DFT results

formula, symmetry, method, band gap pressure coefficient [meV/GPa], theoretical hydrostatic deformation potential of the gap (dE_g/dlnV) [eV], theoretical change in the smallest direct energy gap per unit volumetric strain [eV], logarithmic derivative of the magnetic moment with respect to volume, bulk modulus under hydrostatic loading [GPa]
triclinic RbWF₆ (rubidium hexafluorotungstate(V)), P1̄, r2SCAN+U, -35.8, 0.63, 0.30, 0.01, 17.5
monoclinic Fe₃O₄F₂, C2/m, r2SCAN+U, -5.4, 0.81, 0.29, 0.22, 152